First-principles data

compound	system	functional	remark	initial-state oxygen 1s core-electron binding energy minus its mean value in the film without defects [eV]	ΔEB(O 1s, initial state) with respect to the same site in the defect-free cell [eV]
a-InGaZnO (In:Ga:Zn = 1:4:1)	O atom (bonded to 1 In, 1 Ga and 1 Zn; 3.88 Å from the defect) at an O vacancy holding one H (charge +1; as H on metal; the missing O was bonded to 2 Ga and 1 Zn; nearest metals Ga at 1.9 Å, Ga at 1.9 Å, Zn at 2.3 Å, Zn at 3.6 Å and Zn at 3.7 Å)	DFT (r2SCAN)	not checked against measurements; a learned potential made the glass; without the cell's charged background, about 0.2 eV higher per unit of positive charge; with the core hole its sign may differ	-0.85	-0.07
indium gallium oxide (amorphous, 3 In per 1 Ga)	O atom (bonded to 4 In; 2.89 Å from the defect) at interstitial H (charge -1; as H on metal; nearest metals In at 1.8 Å, In at 2.0 Å, Ga at 2.9 Å, In at 3.1 Å and In at 3.3 Å)	DFT (r2SCAN)	not checked against measurements; a learned potential made the glass; usually not the lowest form at this charge; without the cell's charged background, about 0.2 eV higher per unit of positive charge; with the core hole its sign may differ	0.23	-0.41
a-InGaZnO (In:Ga:Zn = 2:3:1)	O atom (bonded to 1 In, 1 Ga and 1 Zn; to 2 In, 1 Ga and 1 Zn without the defect; 3.19 Å from the defect) at an O vacancy (charge +2; the missing O was bonded to 2 In and 2 Ga; nearest metals Ga at 2.4 Å, In at 2.5 Å, Ga at 2.6 Å, In at 2.9 Å and In at 3.6 Å)	DFT (r2SCAN)	not checked against measurements; a learned potential made the glass; without the cell's charged background, about 0.2 eV higher per unit of positive charge; with the core hole its sign may differ	-0.53	0.13
a-InGaZnO (In:Ga:Zn = 1:3:6)	O atom (bonded to 1 Ga and 2 Zn; 2.97 Å from the defect) at an O vacancy holding two H (charge +2; as one H on metal and a hydroxyl; the missing O was bonded to 4 Zn; nearest metals Zn at 1.8 Å, Zn at 2.1 Å, Zn at 2.7 Å, Zn at 2.9 Å and Ga at 3.5 Å)	DFT (r2SCAN)	not checked against measurements; a learned potential made the glass; without the cell's charged background, about 0.2 eV higher per unit of positive charge; with the core hole its sign may differ	0.22	0.32
gallium zinc oxide (amorphous, 2 Ga per 1 Zn)	O atom (bonded to 3 Ga and 1 Zn; to 2 Ga and 1 Zn without the defect; 3.06 Å from the defect) at an O vacancy with one H 3.0 Å away (charge -1; as H on metal; the missing O was bonded to 2 Ga and 2 Zn; the metals nearest to the vacant site are Ga at 1.1 Å, Ga at 1.7 Å, Zn at 2.5 Å, Ga at 3.2 Å and Zn at 3.4 Å)	DFT (r2SCAN)	not checked against measurements; a learned potential made the glass; metals trap two of the electrons; includes a lasting rearrangement of the glass; without the cell's charged background, about 0.2 eV higher per unit of positive charge; with the core hole its sign may differ	-0.39	-0.07
amorphous In-Zn oxide (In:Zn = 2:1)	O atom (bonded to 3 In and 1 Zn; 3.30 Å from the defect) at an O vacancy holding one H (charge -1; as H on metal; the missing O was bonded to 3 In; nearest metals In at 1.8 Å, In at 2.1 Å, In at 2.7 Å, In at 3.5 Å and In at 3.6 Å)	DFT (r2SCAN)	not checked against measurements; a learned potential made the glass; it may ionize in a larger cell; metals trap two of the electrons, and in HSE06 such forms are almost never as stable as charge +1; without the cell's charged background, about 0.2 eV higher per unit of positive charge; with the core hole its sign may differ	0.50	0.09
amorphous In-Ga-Zn oxide (In:Ga:Zn = 1:3:2)	O atom (bonded to 2 Ga and 1 Zn; 2.75 Å from the defect) at an O vacancy holding one H (charge -1; as H on metal; the missing O was bonded to 2 Ga and 1 Zn; nearest metals Ga at 1.5 Å, Ga at 1.7 Å, Zn at 2.3 Å, Ga at 3.2 Å and Ga at 3.3 Å)	DFT (r2SCAN)	not checked against measurements; a learned potential made the glass; metals trap two of the electrons, and in HSE06 such forms are almost never as stable as charge +1; without the cell's charged background, about 0.2 eV higher per unit of positive charge; with the core hole its sign may differ	0.35	0.08
amorphous In-Zn oxide (In:Zn = 5:1)	O atom (bonded to 3 In; 2.37 Å from the defect) at an O vacancy holding two H (charge +2; as one H on metal and a hydroxyl; the missing O was bonded to 3 In; nearest metals In at 1.9 Å, In at 2.2 Å, In at 2.7 Å, In at 3.1 Å and In at 3.3 Å)	DFT (r2SCAN)	not checked against measurements; a learned potential made the glass; without the cell's charged background, about 0.2 eV higher per unit of positive charge; with the core hole its sign may differ	-0.35	0.07
indium gallium oxide (amorphous, 1 In per 1 Ga)	O atom (bonded to 1 In and 2 Ga; 3.10 Å from the defect) at an O vacancy holding one H (charge +1; as H on metal; the missing O was bonded to 3 In and 1 Ga; nearest metals In at 2.5 Å, In at 2.5 Å, In at 2.7 Å, Ga at 2.7 Å and In at 3.0 Å)	DFT (r2SCAN)	not checked against measurements; a learned potential made the glass; includes a lasting rearrangement of the glass; without the cell's charged background, about 0.2 eV higher per unit of positive charge; with the core hole its sign may differ	-0.25	0.23
a-InGaZnO (In:Ga:Zn = 5:1:6)	O atom (bonded to 2 In and 2 Zn; 3.74 Å from the defect) at an O vacancy with one H 3.3 Å away (charge -1; as H on metal; the missing O was bonded to 2 In and 2 Zn; the metals nearest to the vacant site are In at 1.6 Å, Zn at 1.8 Å, Zn at 2.0 Å, Zn at 2.3 Å and Zn at 3.6 Å)	DFT (r2SCAN)	not checked against measurements; a learned potential made the glass; it may ionize in a larger cell; metals trap two of the electrons, and in HSE06 such forms are almost never as stable as charge +1; without the cell's charged background, about 0.2 eV higher per unit of positive charge; with the core hole its sign may differ	-0.27	0.01
a-InGaZnO (In:Ga:Zn = 3:2:1)	O atom (bonded to 3 In and 1 Ga; 2.99 Å from the defect) (the lower in shift of 2 such) at an O vacancy (charge 0; the missing O was bonded to 3 In and 1 Ga; nearest metals In at 1.9 Å, In at 2.1 Å, In at 2.4 Å, Ga at 2.4 Å and Ga at 3.7 Å)	DFT (r2SCAN)	not checked against measurements; a learned potential made the glass; it may ionize in a larger cell; with the core hole its sign may differ	-0.26	-0.19
indium gallium oxide (amorphous, 2 In per 1 Ga)	O atom (bonded to 4 In; to 3 In and 1 Ga without the defect; 2.64 Å from the defect) at an O vacancy (charge +2; the missing O was bonded to 4 In; nearest metals In at 2.2 Å, In at 2.3 Å, In at 2.3 Å, In at 2.5 Å and In at 3.6 Å)	DFT (r2SCAN)	not checked against measurements; a learned potential made the glass; without the cell's charged background, about 0.2 eV higher per unit of positive charge; with the core hole its sign may differ	0.17	0.25